DFT results

Ni2Al3 [P-3m1], Ar trapped at a vacancy of Ni, Ar next to 6 Al and 1 Ni, host Al displaced off the lattice sites
functional: PBEsol on rescaled r2SCAN geometries
remark: not checked against measurements
ZPE-uncorrected E$_{bind}$(Ar_i–vacancy) with attraction taken as positive: 1.26 eV
vacancy trap binding energy for the argon interstitial (attraction positive, r2SCAN ZPVE included): 1.27 eV

aqueous [TeO(C$_{2}$H$_{3}$O$_{2}$)$_{2}$(OH)$_{3}$]⁻ ion, octahedral, singlet, ligand bound by 2 carboxyl O; ligand, in any protonation state: acetate
functional: ωB97M-V/SMD//B3LYP-D4 with no outer waters
intrinsic atomic orbital (IAO) charge of the Te atom: 2.75 e
mean intrinsic atomic orbital charge per acetate ligand: -0.55 e
mean IAO partial charge on the OH ligands: -0.51 e
IAO-derived charge on the oxo (=O) ligand: -1.13 e
max q$_{IAO}$(H): 0.411 e

InGaZnO$_{4}$:Lu (R3m, 11.1% substitution on the Zn site, [Lu] = 1.4×10²¹ cm⁻³), periodically doped crystal, Ga and Zn segregated by layer, neutral dopants, cell held at the pristine r2SCAN size and shape, no spin-orbit interaction
functional: DFT-r2SCAN
remark: the same calculation in HSE06 missed its lab check
ε$_{F}$ − ε$_{v}$: 3.233 eV
absorption-edge blueshift: 1.497 eV
optical m* for n-type carriers: 0.468 m₀
unscreened Drude plasma energy: 2.00 eV

m-HfO$_{2}$, complex formed by Ba substituting for Hf and an interstitial F atom (Ba$_\text{Hf}$–F$_\text{i}$), charge 0, spin 1/2, about C1 symmetry, nucleus: Hf with 7 O at 2.05 to 2.26 Å, 2.23 Å from the atom with the most spin
functional: PBEsol on HSE06 geometries
remark: a lower, rearranged state exists; the isotropic part lacks core polarization
A$_{iso}$(¹⁷⁷Hf): -9.64 MHz
¹⁷⁷Hf dipolar HFC A$_{dip}$ (A∥ = A$_{iso}$ + 2A_dip): -0.35 MHz

polar-oriented GaN with Si$_{3}$N$_{4}$ overlayers, N atom (bonded to 1 N at 1.61 Å and 3 Si at 1.74 to 1.99 Å; 1.6 Å from the defect's centre; 4.7 Å into the amorphous Si3N4 from the interface at the Ga face (0001) of GaN) at an N dangling bond (backed by two Si) (charge +1; 3.6 Å into the amorphous Si3N4 from the interface at the Ga face (0001) of GaN) in a stack
functional: r2SCAN ΔSCF on HSE06 geometries
remark: atoms' shifts narrowly missed their lab check; one small model of the interface
E$_{B}$(N 1s, with defect) − E$_{B}$(N 1s, same atom without defect): 2.69 eV

(Mg, Ge) co-doped layered hexagonal GaN with 12.5% Mg and 12.5% Ge on the cation sites, layers held flat, zero pressure, one Ga$_{36}$Mg$_{6}$Ge$_{6}$N$_{48}$ SQS
functional: HSE06 on r2SCAN+rVV10 geometries
remark: not checked against measurements
valence band edge relative to the wurtzite VBM, with levels aligned at the anions: 0.27 eV
CBM relative to wurtzite CBM (aligned at the anions): 0.05 eV

amorphous Ga2O3, O atom (bonded to 3 Ga; 3.56 Å from the defect) at interstitial H (charge +1; as a hydroxyl; nearest metals Ga at 2.5 Å, Ga at 2.5 Å, Ga at 2.7 Å, Ga at 2.9 Å and Ga at 3.1 Å)
functional: DFT-r2SCAN
remark: not checked against measurements; a learned potential made the glass; without the cell's charged background, about 0.2 eV higher per unit of positive charge; with the core hole its sign may differ
initial-state O 1s core-level binding energy shift relative to the O average in the defect-free film: 0.82 eV
O 1s binding energy shift in the initial-state approximation, relative to the same atom without the defect: 0.40 eV

SiH$_{2}$Cl$_{2}$* → SiH$_{2}$Cl* + Cl* on Co/Si-terminated CoSi(100) with 2.6 acac per nm², 1.56 nm² cell, acac: acetylacetonate
functional: optB88-vdW//rev-vdW-DF2
remark: the same calculation in rev-vdW-DF2 missed its lab check on clean surfaces' barriers; the barrier may be too low, as DFT didn't follow the whole path
reverse activation barrier from the separately adsorbed products: 1.49 eV
TS energy vs. gas-phase reactant: 0.45 eV

amorphous In-Ga-Zn-O (In:Ga:Zn = 1:3:2), O atom (neighbours Ga at 1.91 Å (which has 4 O), Ga at 2.02 Å (5 O), Zn at 2.24 Å (4 O), In at 2.26 Å (6 O); 2.18 Å from the defect) at an O vacancy holding one H (charge +1; as H on metal; the missing O was bonded to 2 Ga and 2 Zn; nearest metals Zn at 1.7 Å, Ga at 1.9 Å, Ga at 2.3 Å, Zn at 2.4 Å and Ga at 3.4 Å)
functional: LAK ΔSCF on r2SCAN geometries
remark: not checked against measurements; a learned potential made the glass; without the cell's charged background, about 0.2 eV higher per unit of positive charge
ΔBE(O 1s) relative to the O mean in the defect-free film: -0.23 eV

the reaction Ti(N(CH3)2)3(Cp)* → Ti(cyclo[CCHCHCHCH])(N(CH3)2)3* + H* on Si-terminated C54-TiSi2(111) precovered with 4.4 I per nm², 1.82 nm² cell
functional: r2SCAN+rVV10//rev-vdW-DF2
remark: the same calculation in rev-vdW-DF2 missed its lab check on clean surfaces' barriers; the layer rearranges into a higher form than its reference, and a lower one may exist; the clean surface was searched harder than the layer; it binds differently on the clean surface
transition-state destabilisation relative to the clean surface, both energies referenced to the gas (positive = less stable): 0.78 eV

reaction Si$_{2}$H$_{6}$* → SiH$_{3}$SiH$_{2}$* + H* on Si-terminated NiSi$_{2}$(111) precovered with 5.2 CH$_{2}$CHCH$_{2}$ per nm², lateral cell area: 1.15 nm²
functional: rev-vdW-DF2
remark: the layer has a lower arrangement that the search missed; the surface itself rearranges; counts from the reactant's rearranged layer; the search may have missed a lower arrangement of the layer
length of the breaking Si-H bond in the transition state: 3.11 Å
ν‡ (magnitude of the imaginary frequency, fixed slab): 546 1/cm
q$_{ads}$(TS), net Bader charge: -0.67 e
ZPE correction to the forward barrier: -0.09 eV

Si-terminated bare CoSi$_{2}$(111) surface (outermost trilayer Si-Co-Si), surface Co atom (bonded to 7 Si, and to Al of the adsorbate; 0.6 Å below the adsorbate-free surface's top heavy atom) beside intact adsorbed AlMeCl2, at a coverage of 0.91/nm²
functional: r2SCAN ΔSCF on r2SCAN+rVV10 geometries
remark: its lab check passed, but had no case like this; at best metastable, as a reacted form is lower
Co 2p3/2 BE shift from the substrate signal: 0.16 eV
initial-state part of BE(Co 2p3/2) − BE(substrate Co 2p3/2): 0.18 eV
final-state relaxation term in BE(Co 2p3/2) − BE(substrate Co 2p3/2): -0.02 eV